## monoclinic hafnia, defect pair of hydrogen at an interstitial site and a zirconium substitutional on hafnium, charge 0, spin 1/2, about C1 symmetry, nucleus: Hf with 7 O at 2.04 to 2.26 Å, 5.67 Å from the atom with the most spin
HSE06 results
remark: this charge is never the stable one
net spin on the atom (in its Voronoi cell): 0.003 electrons
net d spin on the atom (in its PAW sphere): 0.003 electrons

## 4H-silicon carbide (P6₃mc), defect pair of antisite silicon on the carbon sublattice and an arsenic substitutional on silicon, 4H polytype, charge 0, spin 1/2, on the hexagonal site of C and the quasi-cubic site of Si, about Cs symmetry, nucleus: Si with 3 Si at 2.16 to 2.18 Å and 1 As at 2.21 Å, part of the defect, 2.21 Å from the atom with the most spin
PBEsol on HSE06 geometries results
remark: this charge is never the stable one
net spin on the atom (in its Voronoi cell): 0.004 electrons

## rutile stannic oxide (P4₂/mnm), defect pair of a zinc substitutional on tin and a zinc substitutional on tin, charge -3, spin 1/2, about Cs symmetry, nucleus: Sn with 6 O at 2.02 to 2.09 Å, 4.84 Å from the atom with the most spin, mean of 2 alike
HSE06 results
net spin on the atom (in its Voronoi cell): 0.000 electrons

## cubic Y2O3 (Ia-3), Cu on Y's site, charge -1, spin 1/2, on the Y site with 6 O at a mean 2.28 Å, about C1 symmetry, nucleus: Y with 6 O at 2.24 to 2.32 Å, 3.29 Å from the atom with the most spin
PBEsol on HSE06 geometries results
net spin on the atom (in its Voronoi cell): -0.001 electrons

## c-silicon, defect pair of cobalt at an interstitial site and substitutional indium, charge 0, spin 1, about C3v symmetry, nucleus: Si with 4 Si at 2.34 to 2.37 Å, 4.53 Å from the atom with the most spin, mean of 6 alike
PBEsol on HSE06 geometries results
net spin on the atom (in its Voronoi cell): 0.018 electrons

## HZO (Pc), silver substitutional on hafnium, polar orthorhombic phase, Hf and Zr in alternate (001) planes, charge -2, spin 1/2, about C1 symmetry, nucleus: Ag with 5 O at 2.10 to 2.43 Å, part of the defect and with the most spin
HSE06 results
net spin on the atom (in its Voronoi cell): 0.532 electrons
net s spin on the atom (in its PAW sphere): -0.005 electrons
net p spin on the atom (in its PAW sphere): -0.003 electrons
net d spin on the atom (in its PAW sphere): 0.549 electrons

## w-aluminum nitride, defect pair of an yttrium substitutional on aluminum and a boron substitutional on aluminum, charge +1, spin 1/2, about Cs symmetry, nucleus: Y with 5 N at 2.15 to 2.96 Å, part of the defect, 2.96 Å from the atom with the most spin
PBEsol on HSE06 geometries results
net spin on the atom (in its Voronoi cell): 0.001 electrons

## m-zirconium dioxide, defect pair of a magnesium substitutional on zirconium and a chlorine substitutional on oxygen, charge -2, spin 1/2, on the O site with 3 Zr at a mean 2.09 Å, about C1 symmetry, nucleus: Zr with 7 O at 2.07 to 2.27 Å, 3.18 Å from the atom with the most spin
PBEsol on HSE06 geometries results
net spin on the atom (in its Voronoi cell): 0.156 electrons

## sinoite (disilicon dinitride oxide), defect pair of a boron substitutional on silicon and an aluminum substitutional on silicon, charge +1, spin 3/2, about C1 symmetry, nucleus: Si with 1 O at 1.61 Å and 3 N at 1.69 to 1.78 Å, 1.78 Å from the atom with the most spin
HSE06 results
net spin on the atom (in its Voronoi cell): -0.002 electrons
net s spin on the atom (in its PAW sphere): -0.003 electrons
net p spin on the atom (in its PAW sphere): -0.009 electrons
net d spin on the atom (in its PAW sphere): 0.003 electrons

## zinc-blende SiGe, manganese at an interstitial site, an ordered alloy, charge 0, spin 3/2, about C3v symmetry, nucleus: Si with 4 Ge at 2.39 to 2.48 Å and 1 Mn at 2.45 Å, 2.45 Å from the atom with the most spin, mean of 3 alike
PBEsol on HSE06 geometries results
remark: the ground state is unsure
net spin on the atom (in its Voronoi cell): 0.041 electrons